Ba3SrC6 [Cm], (010) surface by r2SCAN+rVV10 → E_surf 0.93 J/m2
CuSc3SiS7 [P63], (20-21)-oriented surface by r2SCAN (remark: may be polar) → E_surf 0.66 J/m2